DFT results

DFT (PBEsol) run on monoclinic ordered Hf0.5Zr0.5O2 (space group Pc), uniaxial [010] strain of +2.4% (remark: doubtful) finished: mean electron effective mass = 1.70 electron masses
DFT-LDA run on orthorhombic Li3PS2Se2 (space group Fmm2) (remark: doubtful: it relaxed to a cell whose proportions differ from the given one's by over 8%) finished: mean electron effective mass = 0.56 electron masses
r2SCAN meta-GGA run on tetragonal Li3PS4 (space group I-42m) finished: mean electron effective mass = 1.14 electron masses
r2SCAN meta-GGA run on rhombohedral Nb2MnCoSb2 (space group R3m) finished: mean electron effective mass = 0.31 electron masses
r2SCAN meta-GGA run on KScTi2O6 (space group Pmm2) (remark: doubtful) finished: mean electron effective mass = 1.48 electron masses
r2SCAN meta-GGA run on rhombohedral ordered Sc0.5In0.5N (space group R-3m) finished: mean electron effective mass = 0.72 electron masses
LAK run on rhombohedral ordered MgSe0.5Te0.5 (space group R3m) finished: mean electron effective mass = 0.23 electron masses
mBJ run on tetragonal LiLaTi2O6 (space group I-42m) finished: mean electron effective mass = 0.96 electron masses
r2SCAN meta-GGA run on trigonal GaAl2N3 (space group P3m1), shear strain of +3% between the [11-20] and [1-100] directions finished: mean electron effective mass = 0.26 electron masses
DFT-LDA run on hexagonal Al2B2N3As (space group P-6m2) finished: mean electron effective mass = 0.14 electron masses
r2SCAN meta-GGA run on delafossite CuAlO2 (space group R-3m) finished: mean electron effective mass = 0.72 electron masses
WC run on monoclinic ordered Sn0.25Si0.75O2 (space group C2/m), under biaxial strain of -0.5% in the (100) plane finished: mean electron effective mass = 0.39 electron masses
rev-vdW-DF2 run on tetragonal ZnPbO2 (space group P4mm), under uniaxial strain of -3% in the [100] direction, other dimensions fixed finished: mean electron effective mass = 0.59 electron masses
DFT-LDA run on KLiTaNbS6 (space group R3) finished: mean electron effective mass = 0.48 electron masses
r2SCAN meta-GGA run on rhombohedral Cs2CdSeSO6 (space group R3m), under an applied pressure of 3 GPa finished: mean electron effective mass = 0.69 electron masses
DFT (PBE) run on tetragonal Ba3ZrSn2O9 (space group P4/mmm) finished: mean electron effective mass = 0.24 electron masses
RPBE+D3 run on rhombohedral OICl (space group R-3) finished: mean electron effective mass = 0.68 electron masses
GLLB-SC run on monoclinic ordered GeS0.25Se0.75 (space group Pm), uniaxial [001] strain of -1% finished: mean electron effective mass = 0.25 electron masses
WC run on Sb2SeTe2, sheet, +4.8% biaxial strain in its plane (remark: doubtful: the gap is so narrow that the bands may be inverted) finished: mean electron effective mass = 0.09 electron masses
DFT (PBEsol) run on monoclinic SrGa2As2 (space group P21/c), under biaxial strain of -2% in the (001) plane finished: mean electron effective mass = 0.29 electron masses
DFT (PBE) run on cubic MgCdAl4O8 (space group F-43m) finished: mean electron effective mass = 0.35 electron masses
mBJ run on Pb2P2S7 (space group C2), -1% uniaxial strain along [001] (remark: doubtful) finished: mean electron effective mass = 0.82 electron masses
GFN1-xTB (tight binding) run on rhombohedral ordered Ge0.1Si0.9 (space group R3m), uniaxial [1-100] strain of +1% finished: mean electron effective mass = 0.34 electron masses
MS2 run on tetragonal ordered Ge0.5Si0.5O2 (space group I-4) finished: mean electron effective mass = 0.55 electron masses